Q: What does r²SCAN+rVV10 give for fcc Cu(100)/tetragonal BaZrN2(001) (remark: this method failed a lab check: work of separation)?
A: The work of separation is 1.01 J/m².

Q: What does r²SCAN+rVV10 with HSE06 band edges give for a HfSe2/Mo0.5W0.5S2 heterobilayer?
A: The electron barrier from the lower sheet into the upper is -0.738 eV.

Task: estimate the HSE06 with spin–orbit coupling result for the In0.875Ga0.125As0.375P0.625/InP interface grown on InP(001).
Answer: electron barrier from the first layer into the second 0.193 eV, hole barrier from the first layer into the second 0.206 eV, calculated first layer's gap 0.985 eV and calculated second layer's gap 1.38 eV

Task: estimate the r²SCAN+rVV10 result for CsCl-type HoRh(110)/L-Mg2NF(101) (remark: this method failed a lab check: work of separation).
Answer: work of separation 1.15 J/m²

Q: What does r²SCAN+rVV10 give for fcc Cu(110)/trigonal GeO2(10-11)?
A: The shortest distance across is 2.02 Å and the interface dipole is -0.868 eV.

Task: estimate the r²SCAN+rVV10 result for orthorhombic CaBr2(110)/cubic Si(110), coincidence cell 2.
Answer: work of separation 0.493 J/m², shortest distance across 2.37 Å and interface dipole 0.324 eV

Q: What does r²SCAN+rVV10 give for a HfS2/SbI3 heterobilayer?
A: The binding energy is 11.2 meV/Å², the spacing is 3.54 Å and the interface dipole is 0.0794 eV.

Q: What does r²SCAN+rVV10 give for a MgCl2/MoTe2 heterobilayer?
A: The binding energy is 11.4 meV/Å², the spacing is 3.71 Å and the interface dipole is -0.122 eV.